DFT results

Task: estimate the r²SCAN with semicore states result for an In atom (bonded to 5 O at 2.03 to 2.42 Å) in low-density amorphous InGaZnO4 (5.24 g/cm³) (quenched, defect-free, sample ID 2) (remark: such values missed their lab check, which had only other elements; a learned potential made the glass).
Answer: quadrupole coupling C_Q of ¹¹⁵In -348 MHz